Formula & Space group & Method & Maximum local spin moment [μB] \\
\hline
Ba2Co2In & C2 & DFT-PBE & 1.190 \\